First-principles data

Within rev-vdW-DF2//r2SCAN+rVV10, MoF6 adsorbed on a full inhibitor layer of butylphosphonic acid (bound by BuPO3H2 + OH* → PC4H10O3* + H2O; 3.4 per nm²), less one molecule per cell, on amorphous SiO2 with 4.1 OH per nm² (1.45 nm² cell) (remark: not checked against measurements; includes a rearrangement of the surface; one patch of a glass that a learned potential made; the slab has a lower form) is found to have an adsorption energy of the intact molecule, negative when bound of -0.77 eV.